Within harmonic transition-state theory on rev-vdW-DF2, the elementary step SiH₂Cl₂* → SiHCl₂* + H* on NbSi₂(101̄2) (Si termination) with CH₃O pre-adsorbed at 7.8 per nm² (periodic surface cell of 1.53 square nanometres) (remark: this method missed its lab check on clean surfaces' barriers; the saddle has no imaginary mode on a rigid slab; the surface itself rearranges; the layer rearranges into a higher form than its reference, and a lower one may exist) is found to have a log10(reaction probability per collision from the gas) at 300 °C, site blocking by the layer ignored of -14.9. Within harmonic transition-state theory on r2SCAN+rVV10//rev-vdW-DF2, the reaction CoCp(CO)2* → Co(CO)2* + (Cp)* on Co/Si-terminated CoSi(100) precovered with 14.1 Si per nm² (periodic surface cell of 1.56 square nanometres) (remark: the same calculation in rev-vdW-DF2 missed its lab check on clean surfaces' barriers; the barrier may be too high, as the path starts above the reactants' lowest state; the surface itself rearranges; DFT didn't follow the whole path; the slab's lower magnetic state isn't used; may be too fast, as any rise to the separated fragments isn't counted) is found to have a log10 of the fraction of gas-phase collisions with the surface that lead to reaction at 300 °C of 0.0. Within harmonic transition-state theory on RPBE//rev-vdW-DF2, the reaction (CH3)2NNH2* → N(CH3)2* + NH2* on Mo(110) precovered with 3.6 PF3 per nm² (1.12 nm² cell) (remark: any barrier to entering the layer is left out; may be too fast, as any rise to the separated fragments isn't counted) is found to have a log10(reaction probability per collision from the gas) at 300 °C, site blocking by the layer ignored of -3.1. Within harmonic transition-state theory on RPBE//rev-vdW-DF2, CH₃CH₂OH* dissociation to CH₃CH₂O* and H* on Ru(0001) with 1.9 preadsorbed methylcyclopentadienyl groups per nm² (periodic surface cell of 1.59 square nanometres) (remark: any barrier to entering the layer is left out) is found to have a log10(reaction probability per collision from the gas) at 300 °C, site blocking by the layer ignored of -10.0. the conversion of adsorbed CH₃OH to adsorbed CH₂OH plus adsorbed hydrogen on Ir(111) covered beforehand by 1.9 hfac per nm² (1.61 nm² cell, hfac: hexafluoroacetylacetonate) was studied in harmonic transition-state theory on RPBE//rev-vdW-DF2 (remark: any barrier to entering the layer is left out), where its log10(reaction probability per collision from the gas) at 300 °C, site blocking by the layer ignored equals -15.0. Within harmonic transition-state theory on rev-vdW-DF2, SiF₃N(CH₃)₂* dissociation into N(CH₃)₂* and SiF₃* on the Ni/Si-terminated NiSi(111) surface (remark: this method missed its lab check on barriers) is found to have a log10 of the fraction of gas-phase collisions with the surface that lead to reaction at 300 °C of -1.9. Within harmonic transition-state theory on rev-vdW-DF2, the reaction Rh(hfac)(CO)2* → Rh(CO)2* + hfac* on Rh(111) precovered with 7.6 O per nm² (1.57 nm² cell, hfac: hexafluoroacetylacetonate) (remark: this method missed its lab check on clean surfaces' barriers; the layer has a lower arrangement that the search missed; the barrier may be too high, as the path starts above the reactants' lowest state; the layer rearranges into a higher form than its reference, and a lower one may exist; the search may have missed a lower arrangement of the layer; may be too fast, as any rise to the separated fragments isn't counted) is found to have a log10(reaction probability per collision from the gas) at 300 °C, site blocking by the layer ignored of -11.9. the elementary step SiHCl₃* → SiCl₃* + H* on CoSi₂(111) (Si termination) with CH₂CHCH₂ pre-adsorbed at 6.3 per nm² (periodic surface cell of 1.12 square nanometres) was studied in harmonic transition-state theory on rev-vdW-DF2 (remark: this method missed its lab check on clean surfaces' barriers; the barrier may be too high, as the path starts above the reactants' lowest state; the surface itself rearranges; the layer rearranges into a higher form than its reference, and a lower one may exist; the search may have missed a lower arrangement of the layer; the barrier may be too low, as DFT didn't follow the whole path; may be too fast, as any rise to the separated fragments isn't counted), where its log10(reaction probability per collision from the gas) at 300 °C, site blocking by the layer ignored equals -18.5.